Computed values

1. SiO2/Si(001) stack (structure 3), Si atom (bonded to 3 Si at 2.35 to 2.50 Å; 2.1 Å from the defect's centre; 3.7 Å into the Si from the interface) at a Si vacancy (charge 0; 4.8 Å into the Si from the interface) in a stack: r2SCAN ΔSCF on HSE06 geometries (remark: atoms' shifts narrowly missed their lab check; one small model of the interface; the frozen core made Si's shifts 12% too large in test molecules) core-level Si 2p binding-energy shift (relative to the same atom without the defect) 0.09 eV